{"compound": "monoclinic InOsO4", "space_group": "P21/c", "method": "MACE-MPA-0 (machine-learned potential)", "heat of formation [eV/atom]": -1.36}
{"compound": "alpha-V2Zn3O8", "system": "Cu substituting for vanadium, substituted fraction x = 1/4", "method": "r2SCAN", "total magnetic moment per cell [μ_B]": 4, "highest spin magnetic moment among all atomic sites [μ_B]": 1.030}
{"compound": "Tl3Na2Br5", "system": "(100)-oriented film, around 13 Å in thickness, indices relative to the ordered structure's axes, outermost Tl exchanged for Ag", "method": "PBEsol", "average nearest-neighbor distance [angstrom]": 2.837, "vertical height h between the lowest and highest atoms [angstrom]": 11.26, "distance from a substituent to the closest unsubstituted atom of the slab [angstrom]": 2.569}
{"compound": "tetragonal AlAg2CaS4", "space_group": "I-42m", "system": "neutral vacant Ag site, supercell of 32 atoms", "method": "rMS-RPBEl", "electronic density of states near the Fermi level (within about 0.4 eV) [states/eV per atom]": 0.257}
{"compound": "LiBaBi", "space_group": "P63/mmc", "method": "r2SCAN", "reciprocal of the direction-averaged inverse hole effective mass [mₑ]": 0.202}
{"compound": "trigonal silver fulminate (AgNCO)", "space_group": "R-3", "system": "Zn substituting for Ag, substituted fraction x = 1/6", "method": "r2SCAN", "energy of substitution [eV]": 0.56}
{"compound": "trigonal Cu3NiSr2Si2", "space_group": "P3m1", "system": "(11-20) slab, 6.1 Å slab", "method": "r2SCAN+rVV10", "electronic density of states near the Fermi level (within about 0.2 eV) [states/eV per atom]": 0.639}
{"compound": "Cs2ClF", "space_group": "P4/mmm", "method": "r2SCAN", "calculated band gap [eV]": 5.26}
{"compound": "tetragonal Bi2Ti2Sr2OF2", "space_group": "I4/mmm", "system": "(100) slab, 6.1 Å slab", "method": "r2SCAN+SOC", "vacuum work function [eV]": 2.82}
{"compound": "Ga4Al4P7As", "space_group": "Cm", "system": "Si substituting for P (site 6 of 7), 1 in 21", "method": "LDA", "calculated maximum gap around the Fermi energy [eV]": 1.118, "calculated highest occupied to lowest unoccupied eigenvalue gap [eV]": 0.000}
{"compound": "ilmenite-type SnCaO3", "system": "Co substituting for Sn, substituted fraction x = 1/8", "method": "r2SCAN", "total magnetic moment per cell [μ_B]": 5, "highest spin magnetic moment among all atomic sites [μ_B]": 3.215}
{"compound": "monoclinic KICl2", "space_group": "C2/c", "system": "(001) slab, 4.3 Å slab", "method": "r2SCAN+D3(BJ)-ATM+SOC", "electron affinity [eV]": 3.76}
{"compound": "trigonal HfYB4", "space_group": "P-3m1", "system": "Zr substituting for Hf, substituted fraction x = 1/9", "method": "HSE06", "remark": "doubtful: it includes the strain energy of another functional's geometry", "energy of substitution [eV]": -0.03}
{"compound": "SnSi5C2Ge4", "space_group": "P1", "system": "neutral Si vacancy (site 4 of 5), 24-atom cell", "method": "HISS", "electronic density of states near the Fermi level (within about 0.4 eV) [states/eV per atom]": 0.076}
{"compound": "hexagonal GaAuSc", "space_group": "P63/mmc", "system": "(11-20) slab, 8.8 Å slab", "method": "LDA", "remark": "doubtful: it includes the strain energy of another functional's geometry", "specific surface energy [J/m2]": 1.88}
{"compound": "tetragonal CuPd2Ta", "space_group": "P4/mmm", "method": "r2SCAN", "atomic volume [Å3/atom]": 14.7}